Computed values

Within DFT (r2SCAN), substitutional Si on the P site at the Ga core of the Lomer edge dislocation in GaP in No. 216 (Burgers vector 1/2⟨110⟩, line along ⟨110⟩, glide plane (001), core structure: 5/7 ring, one defect per 15.4 Å of line) (remark: the crystal between the cell's cores is strongly sheared) is found to have a distance from Si to its nearest atom (at the core, charge -1) of 2.42 Å, a Löwdin charge of Si (at the core, charge -1) of -0.04 e, a distance of its best site from the core's centre (charge -1) of 2.4 Å and an excess Voronoi volume of its best site in the clean core (charge -1) of 24.3 %. Within DFT (r2SCAN), Si replacing C at an edge-type threading dislocation with an a-type Burgers vector in SiC in No. 186 (4H polytype, Burgers vector 1/3⟨11-20⟩, line along [0001], glide plane (1-100), lowest core structure found, one defect per 10.1 Å of line) is found to have a distance from Si to its nearest atom (at the core, charge 0) of 2.04 Å, a Löwdin charge of Si (at the core, charge 0) of 0.03 e, a distance of its best site from the core's centre (charge 0) of 0.5 Å and an excess Voronoi volume of its best site in the clean core (charge 0) of 35.0 %.